* InAuZr (P-62m, hexagonal), (10-10)-oriented surface, 6.2 Å thin film: DFT (r2SCAN) calculated electronic band gap 0.00 eV